formula  system  functional  remark  ¹⁷O NMR quadrupolar coupling parameter C_Q [MHz]
InGaZnO₄ in a low-density amorphous state at 5.53 g/cm³  O atom (bonded to 3 In and 1 Zn; 2.91 Å from the defect) at an O vacancy holding two H (charge +2; as one H on metal and a hydroxyl; the missing O was bonded to 2 In and 1 Zn; nearest metals In at 2.1 Å, In at 2.1 Å, Zn at 2.6 Å, Zn at 3.6 Å and Zn at 3.6 Å)  LAK on r²SCAN geometries  such values missed their lab check; a learned potential made the glass  -1.32